First-principles data

F-bearing a-Al$_{2}$O$_{3}$ in a rearranged geometry after 1:2 exchange of O for F at 5.4 O sites/nm², surface unit cell of 1.11 nm²
functional: r²SCAN+rVV10
remark: a rebuilt layer, which a real surface needn't reach; from a provisional projection; one patch of a glass that a learned potential made
mean ICOHP of the intact back bonds to F, O before the modification (lifted surface Al bonded to 1 F of the added atoms): -5.14 eV
mean ICOHP of the intact back bonds to F, O after the modification (lifted surface Al bonded to 1 F of the added atoms): -4.97 eV